AlB2N3 [R-3c] by vdW-DF2 → volume 11 Å³/atom
PtCu [P4mm], uniaxial strain ∥ [100]: -4.5% by MEAM (force field) → energy relative to the unstrained cell 16.00 meV/atom, uniaxial stress, positive in tension -9.219 GPa